Simulation summary

At the r2SCAN+rVV10 level, Ni4Pt5 (I4/mmm) shows a total magnetic moment per atom of 0.61 μB/atom.